## Ba2MgIrO6 (space group Fm-3m)
r²SCAN results
shear modulus: 80 GPa
E-modulus: 201 GPa

## tetragonal TlCd₂AuS₄ (thallium cadmium gold sulfide) (space group I4/m)
r²SCAN results
shear modulus: 19 GPa
E-modulus: 49 GPa

## hexagonal Ge₂Sb₂Te₅
r²SCAN+D4 results
shear modulus: 24 GPa
E-modulus: 59 GPa

## tetragonal CrRu₄Ga₂Al intermetallic (space group P4/mmm)
r²SCAN results
shear modulus: 105 GPa
E-modulus: 270 GPa

## hexagonal SrAuAs (strontium gold arsenide) (space group P6₃/mmc)
r²SCAN results
shear modulus: 36 GPa
E-modulus: 91 GPa

## Mg2FeO2(BO3) (space group Pbam)
r²SCAN+U results
shear modulus: 89 GPa
E-modulus: 228 GPa

## rhombohedral Bi₃Th₄PaO₁₅ (bismuth thorium protactinium oxide) (space group R3m)
r²SCAN results
shear modulus: 63 GPa
E-modulus: 162 GPa

## cubic Be₃Zn₃P₄ (beryllium zinc phosphide) (space group P4̄3m)
r²SCAN results
shear modulus: 43 GPa
E-modulus: 109 GPa

## Ra3SrSi2O8 (space group P-3m1)
r²SCAN results
shear modulus: 43 GPa
E-modulus: 110 GPa

## FeTiO3F (space group P21)
r²SCAN+U results
shear modulus: 78 GPa
E-modulus: 203 GPa

## rhombohedral NiMnCr₂O₆ (nickel manganese chromium oxide) (space group R3)
r²SCAN+U results
shear modulus: 120 GPa
E-modulus: 306 GPa

## B20 CoSi (space group P213)
r²SCAN results
shear modulus: 133 GPa
E-modulus: 337 GPa